Simulation summary

Task: estimate the ωB97M-V//ωB97X-D3(BJ) result for the reaction RuCl3(NH2)(g) + e⁻ → RuCl3⁻(g) + NH2⁺(g) + e⁻ (remark: not checked against measurements).
Answer: minimum energy thermochemically required for the reaction at 0 K 9.70 eV

Q: What does PBE0-D3(BJ)//ωB97X-D3(BJ) give for the gas-phase reaction e + GaCl2(AsH3) → GaCl(AsH3) + Cl⁺ + 2e (remark: not checked against measurements)?
A: The minimum energy thermochemically required for the reaction at 0 K is 15.33 eV.